DFT results

1. In2TeSe (space group Cm), +3% uniaxial strain along [010]: rVV10 (remark: doubtful: it relaxed to a cell whose proportions differ from the given one's by over 8%) mean atomic volume 31.2 Å³ per atom
2. ordered Mo0.5W0.5C (space group P-1): r²SCAN ΔH_f 0.28 eV/atom
3. ordered Ta0.75Nb0.25Rh (space group I4/mmm): LDA (remark: without LO-TO splitting) maximum zone-center phonon frequency (no LO-TO splitting) 245 cm⁻¹
4. Ti4GaB2S (space group P-6m2): MACE-MPA-0 (machine-learned potential) mean atomic volume 13.9 Å³ per atom
5. Mg8SnGe3 (space group Pm-3m): PET-OMAD-S (machine-learned potential) arithmetic mean of the Voigt and Reuss shear moduli 31.61 GPa, Young's modulus (Voigt–Reuss–Hill average) 77.55 GPa, frequency of the highest optical mode at Γ in the computed cell 307.2 cm⁻¹, mixing energy relative to Mg2Ge and Mg2Sn in the Fm-3m structure 11.73 meV/atom, polycrystalline Poisson's ratio ν (Hill average) 0.227, longitudinal sound speed in the polycrystalline material 5.227 km s⁻¹
6. ordered Ta0.5Nb0.5Mo (space group C2/m): PBEsol polycrystalline Poisson's ratio ν (Hill average) 0.342, longitudinal sound speed in the polycrystalline material 5.434 km s⁻¹, aggregate shear-wave velocity V_S 2.662 km s⁻¹, Debye temperature (elastic) 350.9 K
7. TeSe2 (space group Cmmm): r²SCAN+D3(BJ) ΔH_f 0.08 eV/atom
8. GaAl2As3 (space group P3m1), +2.4% biaxial strain in the (11-20) plane, other dimensions held: GW (G0W0@PBEsol) calculated smallest direct gap 1.431 eV
9. SnSrSeO6 (space group P312): r²SCAN calculated smallest direct gap 3.129 eV
10. ordered Mg0.2Zn0.8Se0.6Te0.4 (space group Cm): r²SCAN lowest zone-center optical phonon frequency (negative if imaginary) 50.18 cm⁻¹, relative permittivity ε_r (electronic contribution, averaged over directions) 6.467, directionally averaged long-wavelength refractive index 2.543
11. Mn3Nb2Ta (space group P4/mmm): MS-PBEl density of states within about 0.2 eV of the Fermi energy 0.316 states/eV per atom
12. Mo3Ta2C2N3 (space group P3m1): SevenNet-l3i5 (machine-learned potential) ΔH_f -0.42 eV/atom
13. PdPtZn10 (space group C2/m): HSE06 ΔH_f -0.29 eV/atom
14. RhIr5Si4 (space group C2/m): PET-OMat-S (machine-learned potential) mean atomic volume 14.4 Å³ per atom
15. ordered TiAgIn0.5Ga0.5 (space group P-6m2): optB88-vdW calculated band gap 0.00 eV
16. chalcopyrite CuBSe2 (space group I-42d): PBEsol (remark: doubtful) c-axis component of the lattice thermal conductivity tensor at 300 K 8.929 W/m-K
17. Ga3NiCu2Zr3 (space group P-62m): PBEsol density of states within about 0.2 eV of the Fermi energy 0.491 states/eV per atom, arithmetic mean of the Voigt and Reuss shear moduli 77.84 GPa, Young's modulus (Voigt–Reuss–Hill average) 197.9 GPa, C11 234.1 GPa, C12 84.33 GPa, C13 114.1 GPa
18. InCuSiSe4 (space group I-4): PBEsol CBM effective mass 0.15 m0
19. Mg6NiPtPd4 (space group I4/mmm), -0.8% uniaxial strain along [001]: MACE-MPA-0 (machine-learned potential) (remark: doubtful: it relaxed to a cell whose proportions differ from the given one's by over 8%) lowest zone-center optical phonon frequency (negative if imaginary) 71.65 cm⁻¹
20. InRuMg (space group Pmmm): PBEsol+DMFT calculated band gap 0.00 eV
21. Au5Cu (space group P4/mmm): MS-PBEl ΔH_f -0.03 eV/atom
22. BaBO3 (space group P1), at 3 GPa: OFR2 mean atomic volume 14.1 Å³ per atom
23. Nb2MoZn (space group P4/mmm): r²SCAN-L (remark: doubtful) mean Fermi speed 3.857 10⁵ m/s
24. Si7C (space group P-4m2): GFN1-xTB (tight binding) mean atomic volume 18.8 Å³ per atom